a (101)-oriented trirutile MgTa2O6 surface (top layer half a layer of Mg, then O, from the bulk band edges) was studied in r2SCAN, where its CBM depth below vacuum equals 3.75 eV.